Computed values

formula & space group & system & functional & remark & ab-plane electron-phonon resistivity at room temperature [micro-ohm cm] & phonon resistivity ρph parallel to c at room temperature [micro-ohm cm] & electron-phonon coupling constant λ & mean free path of electrons at room temperature [nm] \\
\hline
CNTa2V2 & #156 & with the lattice vectors of Ta2Nb2CN & GGA-PBEsol & - & 35.26 & 34.08 & 0.398 & 4.520 \\
InSnZr2 & #123 & - & r²SCAN & - & 14.65 & 44.34 & 0.442 & 7.753 \\
IrNiP2Sr & #119 & with the lattice vectors of CaIrNiP2 & r²SCAN & - & 78.79 & 36.59 & 0.700 & 3.931 \\
Ge2Ru6Si & #174 & - & r²SCAN & - & 222.0 & 87.13 & 0.717 & 1.791 \\
TaTi3Zn2 & #164 & - & GGA-PBEsol & doubtful & 96.07 & 82.27 & 0.769 & 1.491 \\
Cu2Ge4TiW & #99 & - & GGA-PBEsol & doubtful & 101.9 & 173.8 & 0.529 & 4.372 \\
Al4CuGa2Y & #123 & - & r²SCAN & - & 31.08 & 43.54 & 0.589 & 7.399 \\
GeHf2Sb3 & #115 & - & r²SCAN & - & 29.88 & 141.4 & 0.535 & 7.170 \\
Hf4AsC2S & P-6m2 & on the lattice of Hf4AuC2S & GGA-PBEsol & - & 24.67 & 49.17 & 0.388 & 8.292 \\
SrMgZn2 & R3m & - & r²SCAN & - & 14.98 & 36.66 & 0.457 & 8.159 \\
CuMg4Rh & #123 & - & r²SCAN & - & 5.405 & 6.163 & 0.181 & 24.36 \\
Hf2PdAl3 & R-3m & on the lattice of Hf2NiAl3 & GGA-PBEsol & - & 40.94 & 23.67 & 0.319 & 5.346 \\
CuIn4Ni2 & #139 & - & r²SCAN & - & 10.80 & 12.32 & 0.377 & 10.40 \\
AuPd2Sn2 & #156 & - & r²SCAN & - & 24.15 & 46.84 & 0.953 & 6.799 \\
BaCu2Ga & #166 & - & r²SCAN & - & 15.67 & 143.2 & 0.535 & 6.336 \\
CoNb2 & #140 & - & GGA-PBEsol & - & 42.25 & 37.90 & 0.467 & 3.406 \\
Cu5Rh & #123 & - & GGA-PBEsol & - & 5.977 & 10.66 & 0.222 & 14.18 \\
AlCaIn & #189 & - & r²SCAN & - & 52.47 & 24.93 & 0.423 & 7.214 \\
Ir3CuAl4 & P4/mmm & - & r²SCAN & - & 10.81 & 20.67 & 0.301 & 13.03 \\
Mo5Nb3 & #115 & - & r²SCAN & - & 5.350 & 5.164 & 0.296 & 15.16 \\
Hf2Zr3Rh & R-3m & - & r²SCAN & - & 109.1 & 60.50 & 0.800 & 1.750 \\
AgMg4Sc & #123 & - & GGA-PBEsol & doubtful & 13.54 & 24.88 & 0.291 & 8.342 \\
GaLaPd2 & #194 & with the lattice vectors of ScPd2Ga & GGA-PBEsol & - & 13.09 & 30.07 & 0.368 & 7.946 \\
Y2HfIn3 & P4/mmm & - & r²SCAN & - & 26.13 & 57.09 & 0.391 & 5.809 \\